r2SCAN run on BaCa3(CO3)4 (space group #155) finished: maximum clamped-ion Pockels coefficient = 0.79 pm/V
r2SCAN run on RbNaMgP2O7 (space group #36) finished: maximum clamped-ion Pockels coefficient = 0.48 pm/V
r2SCAN run on SrInAlF6 (space group P312) finished: maximum clamped-ion Pockels coefficient = 0.92 pm/V
r2SCAN run on SrTiO3 (space group P4mm) finished: maximum clamped-ion Pockels coefficient = 1.61 pm/V
r2SCAN run on LaY3(BO3)4 (space group R32) finished: maximum clamped-ion Pockels coefficient = 0.90 pm/V
r²SCAN and r²SCAN+rVV10 run on Bi5Nb3O15 (space group #30) finished: maximum clamped-ion Pockels coefficient = 1.26 pm/V
r2SCAN run on LaCu2AlS4 (space group I222) finished: maximum clamped-ion Pockels coefficient = 1.02 pm/V
r2SCAN run on CaTi2O5 (space group C2) finished: maximum clamped-ion Pockels coefficient = 1.60 pm/V
r²SCAN and r²SCAN+rVV10 run on Mg2AuInSe4 (space group #121) finished: maximum clamped-ion Pockels coefficient = 0.48 pm/V
r2SCAN run on SrYSi4N7 (space group #186) finished: maximum clamped-ion Pockels coefficient = 1.10 pm/V
r2SCAN run on ye'elimite (calcium sulfoaluminate) (space group #217) finished: maximum clamped-ion Pockels coefficient = 0.26 pm/V, index of refraction (n) = 1.599; vs experiment: Ca4Al6O12(SO4) (cubic, distorted sodalite type, I4132): refractive index 1.569 (at 589 nm)
r2SCAN run on PZT 60/40 (Pb5Zr3Ti2O15) (space group #160) finished: maximum clamped-ion Pockels coefficient = 1.59 pm/V
r2SCAN run on TiSb(PO4)3 (space group #161) finished: maximum clamped-ion Pockels coefficient = 1.23 pm/V
r²SCAN and r²SCAN+rVV10 run on C12H8CdN2O4S (space group P-421m) finished: maximum clamped-ion Pockels coefficient = 0.03 pm/V
r²SCAN and r²SCAN+rVV10 run on Ge4TeSe3 (space group #31) finished: maximum clamped-ion Pockels coefficient = 8.11 pm/V
r2SCAN run on RbZnP3O9 (space group #155) finished: maximum clamped-ion Pockels coefficient = 0.32 pm/V